Computed values

TiSr₂BaO₅ (space group Immm) by r2SCAN -> highest polar longitudinal frequency 667 cm-1